{"formula": "Sb2Te3", "sg": "R-3m", "case": "(0001) biaxial strain, ε = +3%", "xc": "DFT (LDA)", "E_strain [meV per atom]": 12.42, "average in-plane normal stress (+ tensile, − compressive) [GPa]": 2.042}
{"formula": "Cr3C2N", "sg": "P-62m", "case": "(0001) biaxial strain, ε = -1.6%", "xc": "PET-MAD-S 1.6 (machine-learned potential)", "E_strain [meV per atom]": 6.962, "average in-plane normal stress (+ tensile, − compressive) [GPa]": -8.913}
{"formula": "ordered In0.5Ga0.5N", "sg": "P3m1", "case": "under biaxial strain of +1.5% in the (0001) plane, other dimensions fixed", "xc": "GFN1-xTB (tight binding)", "E_strain [meV per atom]": 3.839, "average in-plane normal stress (+ tensile, − compressive) [GPa]": 2.739}
{"formula": "NbTaC", "sg": "P-3m1", "case": "(11-20) biaxial strain, ε = -0.75%", "xc": "DFT-r2SCAN", "E_strain [meV per atom]": 2.337, "average in-plane normal stress (+ tensile, − compressive) [GPa]": -3.587}
{"formula": "AlGa5N6", "sg": "Cm", "case": "(100) biaxial strain, ε = +4.5%", "xc": "GFN1-xTB (tight binding)", "E_strain [meV per atom]": 29.66, "average in-plane normal stress (+ tensile, − compressive) [GPa]": 7.728}
{"formula": "AlGa5P6", "sg": "P3m1", "case": "shear strain of +6.75% between the [0001] and [1-100] directions", "xc": "PET-OMAD-S (machine-learned potential)", "E_strain [meV per atom]": 10.70, "shear stress component [GPa]": 2.487}
{"formula": "zinc-blende Si0.5Ge0.5", "case": "shear strain of +3.38% between the [110] and [001] directions", "xc": "AM05", "E_strain [meV per atom]": 5.445, "shear stress component [GPa]": 2.333}
{"formula": "tetragonal TiBaO3", "case": "(001) biaxial strain, ε = -1%", "xc": "DFT-PBEsol", "E_strain [meV per atom]": 2.443, "average in-plane normal stress (+ tensile, − compressive) [GPa]": -2.965}
{"formula": "Sn2TiS6", "sg": "P-3m1", "case": "(0001) biaxial strain, ε = +2.4%", "xc": "PET-OMat-S+D3(BJ) (machine-learned potential)", "E_strain [meV per atom]": 11.32, "average in-plane normal stress (+ tensile, − compressive) [GPa]": 3.436}
{"formula": "GaVC2", "sg": "P3m1", "case": "+3% uniaxial strain along [0001]", "xc": "SevenNet-l3i5 (machine-learned potential)", "E_strain [meV per atom]": 2.512, "uniaxial stress (tension positive) [GPa]": 2.505}
{"formula": "GeBi2S2Te2", "case": "isolated sheet, uniaxial ΔL/L_0 = +1.6% along the in-plane direction orthogonal to a shortest lattice vector", "xc": "PET-OMat-S (machine-learned potential)", "E_strain [meV per atom]": 0.769, "σ_2D (uniaxial, tensile positive) [N/m]": 0.694}
{"formula": "ordered AlSb0.25As0.75", "sg": "P-43m", "case": "under biaxial strain of +2.25% in the (001) plane, other dimensions fixed", "xc": "DFT-PBEsol", "E_strain [meV per atom]": 11.02, "average in-plane normal stress (+ tensile, − compressive) [GPa]": 3.093}
{"formula": "chalcopyrite MgSiN2", "case": "under uniaxial strain of +3% in the [110] direction, other dimensions fixed", "xc": "PET-OMAD-S+D3(BJ) (machine-learned potential)", "E_strain [meV per atom]": 8.893, "uniaxial stress (tension positive) [GPa]": 8.887}
{"formula": "zinc-blende CdS", "sg": "F-43m", "case": "+1.5% biaxial strain in the (110) plane", "xc": "PET-OMat-S (machine-learned potential)", "E_strain [meV per atom]": 3.168, "average in-plane normal stress (+ tensile, − compressive) [GPa]": 1.279}
{"formula": "AlTi4N3 MAX phase", "case": "under uniaxial strain of +3% in the [0001] direction, other dimensions fixed", "xc": "PET-MAD-S 1.6+D3(BJ) (machine-learned potential)", "E_strain [meV per atom]": 10.86, "uniaxial stress (tension positive) [GPa]": 10.12}
{"formula": "MnGeS2", "sg": "C2/m", "case": "under biaxial strain of -1.5% in the (001) plane, other dimensions fixed", "xc": "MACE-MPA-0 (machine-learned potential)", "E_strain [meV per atom]": 3.479, "average in-plane normal stress (+ tensile, − compressive) [GPa]": -2.007}